DFT results

intermetallic HfFePtAl [F-43m]
functional: r2SCAN+rVV10
density of states within about 0.4 eV of the Fermi level: 0.507 states/eV per atom
spin polarisation near the Fermi level: 15.69 %
largest spin moment on one atom: 1.364 μB

intermetallic Ta2Fe3Ga [P63/mmc]
functional: DFT (PBEsol)
volume: 13.1 Å³ per atom

intermetallic Fe3Pt2Ni(1 1 0) surface [P4/mmm], thickness t = 7.5 Å
functional: DFT (PBEsol)
net magnetic moment: 1.66 μB per atom

intermetallic Mg5Ta4 [I4/mmm]
functional: optB88-vdW
density of states within about 0.4 eV of the Fermi level: 0.603 states/eV per atom

Mg3Rh2PdIn3 [P-62m], Cu substituting for Rh, 1 in 6
functional: hybrid DFT (HSE06)
density of states within about 0.4 eV of the Fermi level: 0.343 states/eV per atom

Cu2CdSnTe4 [I-42m], P substituting for Te, 1 in 16
functional: DFT (PBEsol)
substitution energy: 0.48 eV

In5Ga2As3Sb4 [Cm], point defect Ge_Ga (next to 1 As and 3 Sb), substituted fraction x = 1/6
functional: r2SCAN+D3(BJ)
remark: doubtful: it includes the strain energy of another functional's geometry
substitution energy: 1.00 eV

face-centered cubic elemental ruthenium, point defect Pd_Ru, substituted fraction x = 1/27
functional: DFT (r2SCAN)
lattice constant a: 3.789 Å
mean distance from the doped site to its 12 nearest neighbours: 2.716 Å
change in volume per atom: 0.333 %

intermetallic TiRhPdCu [Pmmm], point defect Zr_Ti, substituted fraction x = 1/8
functional: DFT (r2SCAN)
lattice constant a: 3.524 Å
lattice constant b: 3.848 Å
lattice constant c: 4.090 Å
mean distance from the doped site to its 12 nearest neighbours: 2.747 Å
change in volume per atom: 1.276 %

ordered Pt3Ge1.5Si0.5 [C2/m], neutral point defect Pt_Ge (8-fold site), 30-atom simulation cell, with respect to the elemental phases
functional: optB88-vdW
remark: doubtful: it includes the strain energy of another functional's geometry
formation energy: 0.29 eV

indium gallium aluminum antimonide (In2Ga4AlSb7) [Imm2], neutral point defect In_Sb (next to 1 Al and 3 Ga), 28-atom simulation cell, with respect to the elemental phases
functional: DFT (r2SCAN)
formation energy: 1.64 eV

hexagonal perovskite Ba5Nb4O15, point defect Zr_Nb (3-fold site), substituted fraction x = 1/4
functional: DFT (r2SCAN)
calculated widest gap near the Fermi level: 2.745 eV
calculated gap between filled and empty levels: 0.000 eV
lab value: undoped Ba5Nb4O15 (layered perovskite, P-3m1): band gap 3.85 eV